Simulation summary

[hybrid DFT (HSE06)] B substituting for Si at the Σ3 (112)[1-10] symmetric tilt grain boundary in diamond-cubic Si, charge -1, one solute atom per 1.45 nm² (remark: not checked against measurements; no finite-size charge correction; its zero is rough, as the thin grains aren't like the bulk): impurity segregation energy from substitutional solution in bulk silicon, energetically most favourable site (negative if bound) = -0.27 eV